Simulation summary

[HSE06 hybrid DFT] HfCdAg2S2Te2 [#42]: calculated smallest direct gap = 1.670 eV, hole mass (harmonic mean over directions) = 0.571 m_e
[PET-OMAD-S (machine-learned potential)] IrLiTe2 [#164]: lowest optical phonon at the zone centre (negative if imaginary) = 145.7 cm⁻¹
[mTASK] Cs2H2S [#15]: calculated smallest direct gap = 5.651 eV
[PBEsol+DMFT] SrNiSi [P4/nmm], +0.5% biaxial strain in the (001) plane: largest lasting moment of a d shell in the paramagnet = 0.058 μB, largest instantaneous moment of a d shell = 0.976 μB, mass enhancement of the quasiparticles = 1.108
[r2SCAN meta-GGA] InSrBa2N [#123]: resistivity times mean free path, ρλ (along c) = 14.85 10⁻¹⁶ Ω m²
[DD-r2SCANH] SbNO [#9], +0.5% biaxial strain parallel to (001): calculated band gap = 3.69 eV
[HISS] MgBiO3 [R-3], -1% biaxial strain in the (10-10) plane: calculated smallest direct gap = 3.268 eV, energy relative to the unstrained cell = 2.252 meV/atom, mean in-plane stress, positive in tension = -2.799 GPa
[GGA-PBEsol] Au3Na2CsBr6 [#12]: formation energy = -0.89 eV/atom
[EV93] Tl2AgRbBrCl3 [#6], lattice fixed to that of RbKTl2BrCl3: mean electronic relative permittivity = 3.185, long-wavelength refractive index (mean over directions) = 1.785
[r2SCAN+D3(BJ)] YCuS2 [P-421m]: static dielectric constant = 16.3
[GGA-PBEsol] BaSr2CaSe4 [Cmmm], +0.75% biaxial strain in the (010) plane: volume = 30.2 Å³/atom
[HSE06 hybrid DFT] ZnLi2F4 [#139]: calculated smallest direct gap = 7.721 eV
[SOGGA] NbSnAsO6 [#149]: calculated band gap = 1.29 eV
[HSE06 hybrid DFT] CdSnSeTe [#6], lattice fixed to that of SnGeSeTe (remark: without LO-TO splitting): highest zone-center phonon = 146 cm-1
[GGA-PBEsol] MgCaTe2 [P4/mmm]: shear modulus (Hill average) = 27.35 GPa, Young's modulus (Hill average) = 68.04 GPa, elastic constant C11 = 79.79 GPa, elastic constant C12 = 34.05 GPa, elastic constant C13 = 18.89 GPa
[LAK] Mg2Rb2PAs [#99]: hole mass (harmonic mean over directions) = 0.750 m_e